{"formula": "interstitial H in amorphous In-Ga-Zn oxide (In:Ga:Zn = 2:2:1)", "case": "charge -1, as a hydroxyl whose O is bonded to Zn at 2.05 Å, In at 2.21 Å, Zn at 2.21 Å, with the next O 1.88 Å from H", "xc": "r²SCAN", "remark": "a learned potential made the glass; this method's wavenumbers just missed their lab check", "harmonic O–H stretch wavenumber [1/cm]": 3327, "d_O-H [Å]": 0.986, "net Bader charge of H [e]": 0.60}
{"formula": "interstitial H in amorphous InGaZnO4 (cooled at 3 K/ps)", "case": "charge -1, as a hydroxyl whose O is bonded to Zn at 2.04 Å, Ga at 2.06 Å, Zn at 2.15 Å, with the next O 2.17 Å from H", "xc": "r²SCAN", "remark": "a learned potential made the glass; this method's wavenumbers just missed their lab check", "harmonic O–H stretch wavenumber [1/cm]": 3607, "d_O-H [Å]": 0.972, "net Bader charge of H [e]": 0.59}
{"formula": "H interstitial in amorphous In-Zn-O (In:Zn = 1:3)", "case": "in charge state -1, bonded as H–O(Zn)2(In) with O–Zn 2.00, 2.17 Å and O–In 2.33 Å, next O 1.91 Å from H", "xc": "r²SCAN", "remark": "a learned potential made the glass; this method's wavenumbers just missed their lab check", "harmonic O–H stretch wavenumber [1/cm]": 3478, "d_O-H [Å]": 0.977, "net Bader charge of H [e]": 0.58}
{"formula": "H interstitial in amorphous Ga-Zn-O (Ga:Zn = 5:1)", "case": "in charge state +1, bonded as H–O(Ga)2(Zn) with O–Ga 2.03, 2.09 Å and O–Zn 2.09 Å, next O 2.13 Å from H", "xc": "r²SCAN", "remark": "a learned potential made the glass; this method's wavenumbers just missed their lab check", "harmonic O–H stretch wavenumber [1/cm]": 3646, "d_O-H [Å]": 0.970, "net Bader charge of H [e]": 0.59}
{"formula": "interstitial H in amorphous In-Ga-Zn oxide (In:Ga:Zn = 4:1:1)", "case": "charge -1, as a hydroxyl whose O is bonded to Zn at 1.92 Å, In at 2.26 Å, with the next O 1.97 Å from H", "xc": "r²SCAN", "remark": "a learned potential made the glass; this method's wavenumbers just missed their lab check", "harmonic O–H stretch wavenumber [1/cm]": 3570, "d_O-H [Å]": 0.974, "net Bader charge of H [e]": 0.60}
{"formula": "interstitial H in a non-crystalline In-Ga-Zn mixed oxide (In:Ga:Zn = 2:3:1 by moles of metal)", "case": "defect charge +1, hydroxyl bridging Ga and In via its O, with bonds of 1.95 and 2.14 Å respectively, H to next O 2.72 Å", "xc": "r²SCAN", "remark": "a learned potential made the glass; this method's wavenumbers just missed their lab check", "harmonic O–H stretch wavenumber [1/cm]": 3833, "d_O-H [Å]": 0.961, "net Bader charge of H [e]": 0.60}
{"formula": "interstitial H in amorphous In-Zn oxide (In:Zn = 1:1)", "case": "charge -1, as a hydroxyl whose O is bonded to In at 2.16 Å, In at 2.22 Å, with the next O 1.98 Å from H", "xc": "r²SCAN", "remark": "a learned potential made the glass; this method's wavenumbers just missed their lab check", "harmonic O–H stretch wavenumber [1/cm]": 3491, "d_O-H [Å]": 0.978, "net Bader charge of H [e]": 0.60}
{"formula": "interstitial H in a non-crystalline In-Ga-Zn mixed oxide (In:Ga:Zn = 5:1:6 by moles of metal)", "case": "+1 charge state, OH with O bonded to In×3 (2.15/2.19/2.37 Å), d(H···O) = 2.42 Å to the next O", "xc": "r²SCAN", "remark": "a learned potential made the glass; this method's wavenumbers just missed their lab check", "harmonic O–H stretch wavenumber [1/cm]": 3652, "d_O-H [Å]": 0.971, "net Bader charge of H [e]": 0.58}
{"formula": "H interstitial in amorphous In-Ga-O (In:Ga = 2:1)", "case": "q = -1, H attached to an O that binds Ga at 1.94 Å, In at 2.26 Å and In at 2.50 Å, with the second-nearest O 1.9 Å from H", "xc": "r²SCAN", "remark": "a learned potential made the glass; this method's wavenumbers just missed their lab check", "harmonic O–H stretch wavenumber [1/cm]": 3374, "d_O-H [Å]": 0.983, "net Bader charge of H [e]": 0.61}